DFT results

formula & functional & remark & result \\
\hline
R-3m Sr3V2O8(01-12) on Fm-3m Mg2Si(110) & r2SCAN+rVV10 with HSE06 band edges & - & band offset VBM(film) − VBM(substrate) -4.57 eV; band offset CBM(film) − CBM(substrate) 0.129 eV \\
F-43m NiMnSb(100) on P41212 TeO2(101) & r2SCAN+rVV10 & this method failed a lab check: work of separation & work of separation 1.46 J/m² \\
Pnma BaCu2S2(100) on Cmcm Ta3N5(001) & r2SCAN+rVV10 & - & work of separation 1.97 J/m²; shortest nearest-neighbour distance across the interface 1.91 Å; dipole-induced potential shift at the interface 0.680 eV \\
film of cubic Ag(110) on orthorhombic Fe$_{3}$Al$_{2}$Si$_{4}$(010) & r2SCAN+rVV10 & - & work of separation 2.48 J/m²; shortest nearest-neighbour distance across the interface 2.52 Å; work function difference (film minus the substrate) 0.126 eV \\